Simulation summary

We ran HSE06 on Y2CrO6 (P21/m) and found that its calculated band gap is 3.20 eV.
When BaSrLaAlSe5 (Fmmm) is calculated with r²SCANh, the calculated direct band gap is 2.18 eV, the calculated Eg (with SOC) is 2.17 eV, the D_calc is 5.24 g cm⁻³ and the signed distance to the hull of all other phases (positive above) is 27 meV per atom.
We ran r²SCAN+rVV10 on Ga6Te5Se (Cmc21) and found that its compression modulus is 26 GPa.
When a neutral vacant Se site in Sr3PbSe4 (I4/mmm) is calculated with r²SCAN+rVV10, the vacancy-induced change in total magnetic moment is 0.00 μB.